Formula; Case; Method; Remark; Reactant-state energy measured from the neutral passivated site and a gas-phase H₂ molecule at infinite separation [eV]; Energy at the top of the reaction barrier, taking the isolated uncharged passivated site plus H₂ in vacuum as zero [eV]; Energy of the final state with respect to the neutral passivated site alone and a free H₂ molecule [eV]
N dangling bond (backed by two Al and one Ga) near the interface of SiO₂ on the polar faces of Al₀.₂₅Ga₀.₇₅N; 0.8 Å into the Al0.25Ga0.75N from interface 2, the N face, (000-1), of Al0.25Ga0.75N against SiO2, total charge 0, reaction: N-H + H′2 → N-H′ + HH′; r2SCAN; "one path at one site in one model; not checked against measurements"; 0.58; 2.10; 0.58